DFT results

gas-phase dissociative electron attachment e⁻ + Te(OMe) → Te + OCH3⁻ by PBE0-D3(BJ)//ωB97X-D3(BJ) (remark: not checked against measurements) → 0 K thermochemical limit for the reaction 0.65 eV